Computed values

Within r2SCAN+SOC, holes in CuAu-I In$_{0.5}$Al$_{0.5}$As is found to have a peak relaxation-time-normalized power factor at 300 K with S at least 100 μV K⁻¹ in absolute value of 6.7 ×10¹⁰ W/(m K² s) and a peak relaxation-time-normalized power factor at 600 K with S at least 100 μV K⁻¹ in absolute value of 28 ×10¹⁰ W/(m K² s).
Electrons in monoclinic BaO₇V₂Zn (P2₁/c, monoclinic) was studied in r2SCAN+SOC (remark: The electrons are so heavy that they may hop rather than move in bands, which the calculation assumes), where its (S²σ/τ)_max at T = 300 K equals 10 ×10¹⁰ W/(m K² s), its (S²σ/τ)_max at T = 600 K equals 11 ×10¹⁰ W/(m K² s) and its (S²σ/τ)_max at T = 900 K equals 9.6 ×10¹⁰ W/(m K² s).